Calculated properties

r2SCAN predicts that a Zn atom (neighbours O at 1.98, 1.99, 1.99 and 2.05 Å; nearest metal Zn at 3.00 Å; 2.2 Å from the defect) at an O vacancy (charge +2; the missing O was bonded to 1 In, 1 Ga and 2 Zn; nearest metals Ga at 2.0 Å, Zn at 2.1 Å, Zn at 2.2 Å, In at 2.4 Å and Ga at 3.5 Å) in amorphous InGaZnO4 (remark: such values missed their lab check; a learned potential made the glass) has a quadrupole coupling C_Q of ⁶⁷Zn of 22.3 MHz and a field-gradient asymmetry η of 0.66.
PBEsol ΔSCF on r2SCAN+rVV10 geometries gives a C atom (bonded to 2 C and N) of intact adsorbed aniline on bare, unpassivated (001) surface of the C54 polymorph of TiSi₂ (coverage = 0.64/nm2) (remark: its lab check passed, but had no case like this; the thin slab distorts; the surface is metastable, as it has a lower form; a bond of the surface opens) a core-level C 1s binding energy (from the Fermi level, calibrated to one measured line) of 285.96 eV.
r2SCAN gives P substituting for Ru at the Σ3 (112)[1-10] symmetric tilt grain boundary in CsCl-type RuAl (most stable site, one solute atom per 0.87 nm²) (remark: the host has moments that may be an artifact) a shortest P-Ru distance from the solute of 2.46 Å, a shortest P-Al distance from the solute of 2.57 Å, a Bader charge of the P solute of -1.12 e and a Voronoi volume of the P solute of 13.8 Å³.
r2SCAN ΔSCF on r2SCAN+rVV10 geometries predicts that an I atom (in I3Si; bonded to Si) of reacted SiI4 (split into I3Si (on Al and O) and I (on Al)) on bare (0001) surface of α-Al₂O₃ (coverage = 0.73/nm2) (remark: its lab check passed, but had no case like this; other products may be lower) has a core-level I 3d5/2 binding energy (from the vacuum level of the adsorbate-free surface, calibrated to one measured line) of 625.75 eV.